Computed values

ScAsO3 [R3m, No. 160] | LDA | electron band mass 1.05 m₀
TaAu3 [Pmmn, No. 59] | HSE06 | volume 17 Å3/atom
CdSiPBi [I212121] | r²SCAN | formation energy from the elements 0.0 eV per atom
Nb4CuSn [I422, No. 97] | r²SCAN | density of states within about 0.2 eV of the Fermi energy 0.747 states/eV per atom
GeTi3C3Sn [Amm2] | PBEsol | density of states within about 0.2 eV of the Fermi energy 0.420 states/eV per atom
Sb3AlNAs3 [Cm], -1.5% biaxial strain in the (001) plane | PBEsol | cell length a 15.03 Å | lattice parameter b 3.809 Å | c 6.573 Å | calculated density 5.570 g/cc | nearest-neighbor distance averaged over all atoms 2.343 Å | minimum first-shell distance around Al 1.856 Å
Ga2GeTe [I-42d, No. 122], +1% biaxial strain in the (001) plane | CAM-B3LYP | theoretical Eg 3.0 eV
Rb2LiAlCl6 [Fm-3m] | MACE-MPA-0 (machine-learned potential) | lowest optical phonon frequency at Γ (imaginary shown as negative) 49.43 cm-1